DFT results

Compound & System & Functional & Remark & Result \\
\hline
V_O near the a-La2O3/a-HfO2 interface & distance to interface 1 = 4.9 Å, in a-La2O3, La coordination number 4 & HSE & one site in one model; the glass itself may hold the carrier; this method missed its lab check; includes rebonding & vertical trap level ET − EV(a-La2O3) for charge 0 → -1 4.90 eV; ionic relaxation energy in charge state -1 after a vertical transition from charge state 0 0.53 eV; vertical trap level ET − EV(a-La2O3) for charge -1 → 0 3.76 eV; ionic relaxation energy in charge state 0 after a vertical transition from charge state -1 0.61 eV; configuration coordinate displacement ΔQ for the 0/-1 transition 4.1 amu^½ Å \\
interstitial H near the interface of amorphous La2O3 on amorphous SiO2 & 1.8 Å into the amorphous La2O3 from interface 2, bonded to 1 O at charge +1, bonded to 3 La at charge -1 & HSE & one site in one model; a metastable level; includes a wider rearrangement of the stack; the H stays a proton, with its electrons on the stack's own atoms; not converged with the cell's size; this method missed its lab check; includes rebonding & vertical trap level ET − EV(a-La2O3) for charge 0 → +1 2.68 eV; ionic relaxation energy in charge state +1 after a vertical transition from charge state 0 1.40 eV; configuration coordinate displacement ΔQ for the +1/0 transition 21.9 amu^½ Å \\